DFT results

| compound | space group | functional | absorption of a small sphere in water (400 to 700 nm) [μm²/μm³] | absorption of a small sphere in water (700 to 1350 nm) [μm²/μm³] |
|---|---|---|---|---|
| intermetallic URh₆Pb | P4/mmm, No. 123 | r²SCAN | 9.4 | 3.2 |
| Ca3Hg2 | P4/mbm | r²SCAN | 52 | 4.7 |
| Ca₄SbTe₃ | Pm3̄m, No. 221 | r2SCAN+rVV10 | 2.8 | 12 |
| Ca2In3Ga | P3m1 | r²SCAN | 9.5 | 1.6 |
| intermetallic La₈RuAg₂ | C2/m, No. 12 | r²SCAN | 19 | 4.4 |
| intermetallic La₃Mg₇Al₄ | C2/m, No. 12 | r²SCAN | 17 | 4.4 |
| intermetallic ScZr₄Pt₅Sn₅ | R3m, No. 160 | r²SCAN | 4.9 | 0.78 |
| lanthanum thorium arsenide (LaTh₃As₄) | Cmmm, No. 65 | r2SCAN+rVV10 | 8.4 | 19 |